First-principles data

When In-site Na in w-InN (1 in every 24 substituted) is calculated with r2SCAN, the cell length a is 3.554 Å, the unit cell dimension c is 5.733 Å, the average distance from the dopant site to its 4 nearest neighbors is 2.345 Å and the relative variation of the volume per atom is 0.613 %.